Computed values

Si: silicon with 1 C added and 3 Si removed, in charge state −2, structure 4d43b2 by PBEsol -> energy from the start -2.31 eV